Simulation summary

amorphous HfO2 with a surface OH density of 6.7 nm⁻², band of the bend of OH bonded to two Hf (mixed with the antisymmetric Hf-O stretch of O bonded to two Hf; the 2nd highest in wavenumber of 4 such; 2 modes per cell) at the reacting site after the step O-H* + HfCl4 → O-HfCl3* + HCl, 1.2 nm² cell; PBEsol (remark: not checked against measurements; one small patch, and a learned potential made the glass; the product may have lower forms; rough, from few k-points); absolute IR intensity A per cell (E ∥ surface, both directions summed) 490 km/mol
sinoite (Si2N2O), germanium atom occupying a silicon lattice site, net spin 0 μB at charge 0 and 1 μB at charge -1; HSE06 (remark: one charge is never the lowest (negative U); such values missed their lab check); relaxation energy in charge state 0, from the equilibrium geometry of charge state -1 2.29 eV; Huang–Rhys S of the final charge state 0 after a vertical transition at the geometry of charge state -1 61; effective phonon energy ħΩ in charge state 0, along the 0/-1 configuration coordinate 35 meV; effective phonon energy ħΩ in charge state -1, along the 0/-1 configuration coordinate 37 meV; 0 K emission peak width (FWHM) for capture of a VBM hole by the -1 charge state 0.72 eV
wurtzite AlN (space group P63mc), B on Al's site next to Zr on Al's site, charge -1, spin 1, about Cs symmetry, nucleus: N with 4 Al at 1.87 to 1.91 Å, 3.74 Å from the atom with the most spin, mean of 2 alike; HSE06 (remark: sensitive to the k-mesh); site-projected net spin of p character (PAW sphere) 0.017 electrons
interstitial C near the interface of SiO2 on the polar faces of 4H-SiC (model 3), 1.5 Å into the 4H-SiC from interface 1, the Si face, (0001), of 4H-SiC against SiO2, bonded to 2 C + 1 Si at charge +2, bonded to 1 C + 3 Si at charge -2; HSE06 (remark: one site in one model; the defect moves or rebonds away from this site; its depth differs with its charge; this method missed its lab check); ε(+2/+1) − E_VBM, 4H-SiC 0.29 eV; (+2/+1) level below E_C of 4H-SiC 2.84 eV; +2/+1 trap level above the valence band edge of amorphous SiO2 2.80 eV; E_CBM(a-SiO2) − ε(+2/+1) 4.67 eV; ε(+1/0) − E_VBM, 4H-SiC 1.29 eV; (+1/0) level below E_C of 4H-SiC 1.84 eV
amorphous mixed oxide of indium, gallium and zinc in the atomic proportions 1:1:4, O atom (bonded to 2 In and 1 Zn; to 2 In and 2 Zn without the defect; 3.05 Å from the defect) at interstitial H (charge -1; as a hydroxyl; nearest metals Zn at 2.5 Å, Zn at 2.5 Å, In at 2.7 Å, Zn at 2.7 Å and Zn at 2.8 Å); r²SCAN (remark: not checked against measurements; a learned potential made the glass; metals trap two of the electrons, and in HSE06 such forms are almost never as stable as charge +1; includes a lasting rearrangement of the glass; without the cell's charged background, about 0.2 eV higher per unit of positive charge; with the core hole its sign may differ); initial-state O 1s core-level binding energy shift relative to the O average in the defect-free film -0.75 eV; defect-induced initial-state shift in the O 1s binding energy of the same atom -0.67 eV
amorphous mixed oxide of indium, gallium and zinc in the atomic proportions 1:2:1, O atom (bonded to 2 In and 1 Zn; 3.40 Å from the defect) at an O vacancy (charge +2; the missing O was bonded to 2 In and 1 Ga; nearest metals Ga at 2.4 Å, In at 2.4 Å, In at 2.4 Å, Zn at 3.0 Å and In at 3.6 Å); r²SCAN (remark: such values missed their lab check; a learned potential made the glass); ¹⁷O C_Q -4.88 MHz; η_Q 0.41
(0001) face of beta-Si3N4 carrying 6.0 NH2 sites and 6.0 NH sites per nm², band of the wag of NH2 bonded to Hf (mixed with the torsion of NH2 bonded to Hf; the lower in wavenumber of 2 such; one mode per cell) at the reacting site after the step N-Hf(NH2)(NMe2)2* + NH3 → N-Hf(NH2)2(NMe2)* + HNMe2 (earlier: Hf(NMe2)4 binds at N-H and loses NMe2 as HNMe2, then NH3 replaces the grafted group's NMe2 with NH2, releasing HNMe2), 1.5 nm² cell; r2SCAN+rVV10 (remark: the product may have lower forms; less sure, as it couples to atoms that were held); relative weight of the specified vibration in the band 57 %
monoclinic ZrO2 (space group P21/c), Hf on Zr's site next to Y on Zr's site, charge -1; r²SCAN (remark: such values missed their lab check); initial-state O 1s core-level binding energy shift relative to the pristine crystal for an atom 0.9 Å from the defect center -0.37 eV; initial-state O 1s core-level binding energy shift relative to the pristine crystal for an atom 2.2 Å from the defect center -0.17 eV; initial-state O 1s core-level binding energy shift relative to the pristine crystal for an atom 2.4 Å from the defect center -0.44 eV; initial-state O 1s core-level binding energy shift relative to the pristine crystal for an atom 2.5 Å from the defect center -0.18 eV; initial-state O 1s core-level binding energy shift relative to the pristine crystal for an atom 2.8 Å from the defect center -0.17 eV; initial-state O 1s core-level binding energy shift relative to the pristine crystal for an atom 2.9 Å from the defect center -0.26 eV